RPBE//rev-vdW-DF2 run on the reaction CH3CH2CH2CH2* → CH3CH2CH2CH* + H* on Ru/Si-terminated CsCl-type RuSi(110) finished: activation energy from the adsorbed reactant = 0.92 eV
rev-vdW-DF2 run on CCHC(O)CHC adsorbed on Ru(0001) finished: net atoms-in-molecules (AIM) charge of the adsorbate = -1.35 e, ΔΦ upon adsorption (1 adsorbate per 1.02 nm²) = -0.15 eV, ω_max of the adsorbate (harmonic) = 3054 cm⁻¹
LAK run on NiZr5Sb3 (space group No. 193), r2SCAN structure finished: Fermi velocity averaged over the Fermi surface = 3.63 ×10⁵ m/s
CCSD(T)//ωB97X-D3(BJ) run on gas-phase ion-pair formation e⁻ + 1-C6H12 → CH2CHCH2CH2CH2⁺ (rearranged) + CH3⁻ + e⁻, parent molecule: 1-hexene (remark: not checked against measurements) finished: thermodynamic energy threshold E_thr at 0 K = 10.54 eV
rev-vdW-DF2//r²SCAN+rVV10 run on amorphous MoO3 with 4.1 OH per nm² (a model of molybdenum's native oxide), reaction Ru(tmm)(CO)3 → Ru(tmm)(CO)2* + CO (Ru(tmm)(CO)3 = tricarbonyl(trimethylenemethane)ruthenium) at a full inhibitor layer of acetic acid (bound by AcOH + OH* → C2H3O2* + H2O; 4.1 per nm²), less one molecule per cell,, 1.46 nm² cell (remark: not checked against measurements; a structure isn't fully relaxed; from a constrained structure, not a true saddle; one patch of a glass that a learned potential made; the reference layer relaxed to a lower form) finished: ETS relative to the separated reactants = 1.27 eV, activation barrier relative to the adsorbed state = 1.75 eV, inhibitor-induced shift in transition-state energy (inhibited minus uninhibited surface, each at its best site) = 0.06 eV
HSE06//r²SCAN+rVV10 run on surface formed by adsorbing HCl on bare AlN(10-10) at an areal density of 9.7 nm⁻², removal of one surface atom as AlCl3(g), 0.93 nm² cell (remark: not checked against measurements; a rebuilt layer, which a real surface needn't reach; an upper bound) finished: ΔE_removal at the most favorable site found, with any ligands drawn from the surface = 0.55 eV
B3LYP-D4/C-PCM with no outer waters run on aqueous [Ni(C2H3O2)(H2O)5]⁺, octahedral, triplet, ligand bound by 1 carboxyl O; ligand, in any protonation state: acetate finished: Ni-O(carboxy) bond length = 2.039 Å, shortest Ni–OH2 bond length = 2.094 Å, maximum Ni–O distance to coordinated water = 2.105 Å
r²SCAN-D4//ωB97X-D3(BJ) run on gaseous Te(NH2)(NEtMe), name: amido(ethylmethylamido)tellurium (remark: not checked against measurements; the ion is at best metastable) finished: adiabatic IE = 6.85 eV
hybrid DFT (HSE06) run on tetragonal (P42/nmc) Hf0.5Zr0.5O2:Dy with Dy at a cation-site fraction of 12.5% and compensating V_O at an O-site fraction of 3.12%, stress-free, one quasi-random Hf14Zr14Dy4O62 cell (remark: not checked against measurements; the tetragonal cell is distorted, and is tetragonal only on average; nearer to cubic than to tetragonal; 4f levels left out) finished: calculated band gap (counting any defect levels) = 5.64 eV
transition-state theory with Eckart tunneling on PBE0-D3(BJ)//ωB97X-D3(BJ) run on addition channel of the gas-phase MoOF4 + HCl reaction leading to Mo(OH)ClF4 (remark: not checked against measurements; may be far slower at low pressure) finished: log10 k_HPL at 100 °C (k in cm³/molecule/s) = -26.8, log10 k_HPL at 200 °C (k in cm³/molecule/s) = -23.9, log10 k_HPL at 300 °C (k in cm³/molecule/s) = -22.0, log10 k_HPL at 400 °C (k in cm³/molecule/s) = -20.7
RPBE//rev-vdW-DF2 run on AlH2F adsorbed on Ir(111) (remark: the same calculation in rev-vdW-DF2 missed its lab check on binding energies; a bond is so stretched that an adsorbate may be little more than its pieces) finished: adsorption free energy in the harmonic approximation at 200 °C and 10 Pa = -2.15 eV, adsorption free energy in the harmonic approximation at 300 °C and 10 Pa = -1.90 eV, adsorption free energy in the harmonic approximation at 400 °C and 10 Pa = -1.65 eV
HSE06 (partly with r²SCAN force constants) + T-matrix and Boltzmann transport run on beta-gallium sesquioxide, Pt atom occupying a Ga lattice site (Pt_Ga), octahedral Ga site, charge +1, no free-carrier scattering, 1e20 defects/cm³ (remark: the same calculation in r2SCAN missed its lab check on dopants that give free carriers; the defect's scattering is probably a little low) finished: mean defect scattering rate of 1.5 THz phonons = 1.8 ns⁻¹, mean defect scattering rate of 2 THz phonons = 6.3 ns⁻¹, mean defect scattering rate of 3 THz phonons = 22 ns⁻¹, mean defect scattering rate of 4 THz phonons = 40 ns⁻¹, mean defect scattering rate of 6 THz phonons = 40 ns⁻¹
RPBE run on nickel, substitutional Si (Si_Ni) (remark: this method missed its lab check) finished: one third of the trace of the isotropic elastic dipole tensor, Tr(P)/3 (positive if the defect expands the lattice) = -0.9 eV
harmonic transition-state theory on rev-vdW-DF2 run on reaction HBr* → Br* + H* on Si-terminated C54-TiSi2(111) precovered with 18.4 Si per nm², 1.36 nm² cell (remark: this method missed its lab check on clean surfaces' barriers; the surface itself rearranges; the layer rearranges into a lower form than its reference; an adsorbed state may be short-lived; the layer is metastable; a lower path, on which other bonds change too, may exist) finished: base-10 logarithm of the forward reaction rate constant in s⁻¹ at 200 °C = 8.3, base-10 logarithm of the forward reaction rate constant in s⁻¹ at 300 °C = 9.0, base-10 logarithm of the forward reaction rate constant in s⁻¹ at 400 °C = 9.4, base-10 logarithm of the per-site reverse rate constant in s⁻¹ at 300 °C and unit coverages = -6.7
PBE0-D3(BJ)//ωB97X-D3(BJ) run on gaseous HfCl4(SMe2), name: tetrachloro(dimethyl sulfide)hafnium (remark: not checked against measurements) finished: vertical ionisation energy (VIE) = 9.75 eV, adiabatic IE = 8.86 eV, electron affinity at the fixed neutral geometry = 0.47 eV, EA_adiab = 0.81 eV, VDE (anion) = 1.55 eV
ωB97X-D3(BJ) run on gaseous HfF4(SMe2)⁻, doublet, in loosely held pieces, anion of: (dimethyl sulfide)tetrafluorohafnium finished: zero-point vibrational energy (ZPVE) = 2.128 eV